Within r2SCANh, EuSc22HfTe12Se24 (Pmm2) is found to have a r²SCANh bandgap E<sub>g</sub> of 0.68 eV. Within r2SCANh, RhVO4 (P21) is found to have a r²SCANh bandgap E<sub>g</sub> of 1.15 eV and a difference between the direct and fundamental band gaps (r2SCANh) of 0.12 eV. TlCa<sub>5</sub>Co<sub>2</sub>(SeO<sub>3</sub>)<sub>8</sub> (C2, No. 5) was studied in r2SCANh, where its r²SCANh bandgap E<sub>g</sub> equals 1.95 eV.